- Σ37 (743)[-111] symmetric tilt grain boundary in bcc W: DFT (r2SCAN) (remark: not checked against measurements; may depend on the cell's size) ideal work of separation 5.57 J/m2
- Σ81 (778)[1-10] symmetric tilt grain boundary in bcc Ta: DFT (r2SCAN) (remark: not checked against measurements; a lower structure may exist; may depend on the cell's size) ideal work of separation 4.59 J/m2
- the hcp Ru(0001) / 12.3 C atoms per nm² / hcp Ru(0001) junction, listed from the bottom up, close-packed rows parallel: DFT (r2SCAN) (remark: this method missed its lab check; an idealized interface) smallest work of separation among the possible fracture planes 4.59 J/m2
- Σ43 (556)[1-10] symmetric tilt grain boundary in bcc Mo: DFT (r2SCAN) (remark: not checked against measurements) ideal work of separation 4.40 J/m2
- Σ21 (4-21)[11-2] symmetric tilt grain boundary in diamond-cubic Ge: DFT (PBEsol) (remark: not checked against measurements) ideal work of separation 1.58 J/m2
- Σ27 (115)[1-10] symmetric tilt grain boundary in fluorite NiSi2: DFT (PBEsol) (remark: not checked against measurements) ideal work of separation 2.77 J/m2
- (032) twin boundary in C54-phase TiSi2, with a the shortest axis and c the longest: DFT (PBEsol) (remark: not checked against measurements) ideal work of separation 3.29 J/m2
- (212)-twinned interface between two C11b MoSi2 crystals: DFT (PBEsol) (remark: not checked against measurements) ideal work of separation 3.44 J/m2